First-principles data

Formula; Space group; System; Functional; Result
V2S2SeTe; P3m1; -; PBE+D3(BJ); "volumetric mass density 5.531 g/cc; avg. NN distance rNN 2.449 angstrom; a-axis lattice constant 3.247 angstrom; lattice parameter c 12.25 angstrom; mean V-site bond distance (CN = 6) 2.471 angstrom"
monoclinic Mg2GeSiN4; Pc; +1% uniaxial strain along [100]; HSE06@PBE; calculated E_gap 4.95 eV
tetragonal Cu2CdSnTe4; I-42m; -; hybrid DFT (HSE06); calculated E_gap 0.65 eV
monoclinic Hg3S2Se; C2; -; r2SCAN+rVV10; atomic volume 24.9 Å3/atom